Calculations on the reaction SiCl2(g) + Cl* → SiCl3* (insertion in a surface bond) at a surface Si atom on Si(110) surface with Cl termination (1.25 nm² cell) with transition-state theory on HSE06-D3(BJ)//r2SCAN+rVV10 (remark: not checked against measurements; includes the strain of a crowded layer) yield a log10 of the reaction rate per free site in s⁻¹ from the gas at 1 Torr and 400 °C of -5.9, a log10 of the reaction rate per free site in s⁻¹ from the gas at 1 Torr and 600 °C of -4.3, a log10 of the reaction rate per free site in s⁻¹ from the gas at 1 Torr and 800 °C of -3.2, a log10 of the reaction rate per free site in s⁻¹ from the gas at 1 Torr and 1000 °C of -2.5, a log10 of the rate constant in s⁻¹ from the adsorbed state at 400 °C of 1.9 and a log10 of the rate constant in s⁻¹ from the adsorbed state at 600 °C of 4.0.
With transition-state theory on rev-vdW-DF2//r2SCAN+rVV10, we obtain for the etch step (*O)2Si(OH)2 + H3PO4(g) → (*O)Si(OH)2(OPO(OH)2) + *OH (H3PO4 breaking the Si-O back bond; once the site has reacted with 1 H2O) on amorphous SiO₂ surface with a coverage of 4.1 OH/nm² (at the Si that starts bonded to O at 1.61, O at 1.63, O at 1.63 and O at 1.63 Å, whose 1.63 Å bond breaks, 1.45 nm² cell) (remark: r2SCAN+rVV10 missed its lab check on barriers; a higher saddle may lie on the way; one patch of a glass that a learned potential made; one site of one small amorphous model; the surface is metastable, as it has a lower form) a log10 of the reaction rate per free site in s⁻¹ from the gas phase at 1 Torr and 250 °C of 1.1, a log10 of the reaction rate per free site in s⁻¹ from the gas phase at 1 Torr and 600 °C of 0.2, a log10 of the rate constant in s⁻¹ for reaction from the adsorbed state at 25 °C of -6.5, a log10 of the rate constant in s⁻¹ for reaction from the adsorbed state at 250 °C of 1.6 and a log10 of the rate constant in s⁻¹ for reaction from the adsorbed state at 600 °C of 5.9.